DFT results

With LDA, we obtain for Hf₄GaAlC₂ (202̄1) [P6̄m2, no. 187] an E_surf of 2.30 J m-2.
With r2SCAN+rVV10, we obtain for Li2HfSe3 [C2/m] a magnetic moment per atom of 0.00 μB/atom.